First-principles data

- cubic Tc₄Fe₃CaO₁₂ (No. 204): r²SCAN formation enthalpy -1.70 eV/atom
- monoclinic FeCr₃O₈H₄ (No. 8): r²SCAN formation enthalpy -1.81 eV/atom
- SrSi2O2N2 (Cmc21): r²SCAN formation enthalpy -2.27 eV/atom
- T-yttrium orthoniobate: PBE formation enthalpy -3.17 eV/atom
- rhombohedral AgP₃Se₆ (No. 146): r2SCAN+rVV10 formation enthalpy -0.07 eV/atom
- hexagonal Ga₃AuPt₂U₃ (No. 189): r²SCAN formation enthalpy -0.71 eV/atom
- hexagonal Ge2Sb2Te5 (P-3m1): r2SCAN+rVV10 formation enthalpy -0.07 eV/atom; vs observed: formation enthalpy -96.16 kJ/mol (layered tetradymite-like, 298 K, silver-saturated, extrapolated from 455-505 K, EMF of galvanic cells)
- hexagonal Cu₃PdSr₂ (No. 191): r²SCAN formation enthalpy -0.20 eV/atom
- hexagonal V₃Ti₃Ge₂B (No. 189), no spin: r²SCAN formation enthalpy -0.61 eV/atom
- hexagonal Hf₂Pa₂ThP₅ (No. 194): r²SCAN formation enthalpy -1.45 eV/atom
- trigonal FeLiIO₆ (No. 149): r²SCAN formation enthalpy -0.98 eV/atom
- hexagonal ZnV₃Ti₂Sb₃ (No. 193): PBE formation enthalpy -0.19 eV/atom
- orthorhombic Fe₂Mg₂Ba₄O₁₁ (No. 38): r²SCAN formation enthalpy -2.41 eV/atom
- monoclinic TiSb₂S₅ (No. 12): vdW-DF-cx formation enthalpy -0.64 eV/atom
- tetragonal triberyllium diphosphide (No. 122): BEEF-vdW formation enthalpy -0.27 eV/atom
- rhombohedral RhTlTe₂ (No. 166), no spin: r²SCAN formation enthalpy -0.37 eV/atom
- RbPd4B2 (Cmmm): r2SCAN+rVV10 formation enthalpy -0.04 eV/atom
- hexagonal Be₂Co₃B₄ (No. 191): r²SCAN formation enthalpy -0.20 eV/atom
- monoclinic dilithium metasilicate (No. 12): PBE formation enthalpy -2.44 eV/atom; vs observed: Li2SiO3 (Cmc21): formation enthalpy -1648.1 kJ/mol (298 K)
- rhombohedral SnNiCu₂S₅ (No. 160): r²SCAN formation enthalpy -0.35 eV/atom
- hexagonal Th₇Si₃ (No. 186): r²SCAN formation enthalpy -0.40 eV/atom
- HgBr2 (Pnma): r2SCAN+rVV10 formation enthalpy -0.53 eV/atom; vs observed: HgBr2 (orthorhombic, Cmc21): formation enthalpy -170.7 kJ/mol (298.15 K)
- monoclinic Tl₂RbSbF₆ (No. 8): r2SCAN+rVV10 formation enthalpy -2.38 eV/atom
- BaMg2O3 (Immm): r²SCAN formation enthalpy -2.85 eV/atom
- cubic MnHgCs₂F₆ (No. 225): r2SCAN+U formation enthalpy -2.63 eV/atom
- MnBrCl (Pnma): r2SCAN+U formation enthalpy -1.44 eV/atom
- tetragonal Mg₂CaBN₃ (No. 123): PBE formation enthalpy -0.79 eV/atom
- LaPdGe3 (I4mm): r²SCAN formation enthalpy -0.71 eV/atom
- orthorhombic caesium tetraiodoferrate(III) (No. 62): r2SCAN+U+rVV10 formation enthalpy -0.79 eV/atom
- monoclinic ZrNa₃F₆ (No. 12): r²SCAN formation enthalpy -3.23 eV/atom
- trigonal LiNaGeF₆ (No. 163): r2SCANh formation enthalpy -2.98 eV/atom
- tetragonal AuNO₃ (No. 121): r2SCAN+rVV10 formation enthalpy -0.07 eV/atom